Simulation summary

Formula & Case & Theory & Remark & Result \\
\hline
transfer of H from adsorbed Rh(Me-amd)(CO)2 to the surface, giving Rh(CH3NC(CH3)NCH2)(CO)2* and H*, on Rh(111) carrying 10.2 O per nm² & 1.57 nm² cell, Me-amd: N,N'-dimethylacetamidinate & RPBE//rev-vdW-DF2 & any barrier to entering the layer is left out & E_TS relative to the gas-phase reactant 1.14 eV \\
reaction (CH3)2NNH2* → N(CH3)2* + NH2* on Ru(0001) precovered with 2.9 tmm per nm² & 1.02 nm² cell, tmm: trimethylenemethane & RPBE//rev-vdW-DF2 & any barrier to entering the layer is left out & E_TS relative to the gas-phase reactant 2.12 eV \\
the reaction Al(N(CH3)2)3* → Al(N(CH3)2)2* + N(CH3)2* on Al-terminated RuAl(100) precovered with 1.9 PF3 per nm² & 1.61 nm² cell & r2SCAN+rVV10//rev-vdW-DF2 & the same calculation in rev-vdW-DF2 missed its lab check on clean surfaces' barriers; only an estimate, as no saddle converged; a reactant or product has no intact minimum & E_TS relative to the gas-phase reactant -1.82 eV; change in apparent activation energy relative to the clean surface, both measured from the gas phase 0.36 eV \\
reaction MoHCp(CO)3* → MoHCp(CO)2* + CO* on Mo(110) precovered with 11.4 O per nm² & 1.75 nm² cell & RPBE//rev-vdW-DF2 & the layer has a lower arrangement that the search missed & E_TS relative to the gas-phase reactant 0.08 eV; change in apparent activation energy relative to the clean surface, both measured from the gas phase 2.96 eV \\